TiRu (No. 221) (lattice parameters set to HfRu values) was studied in LAK, where its DOS near EF (about ±0.2 eV) equals 0.204 states/eV per atom and its average Fermi velocity equals 5.880 10⁵ m/s.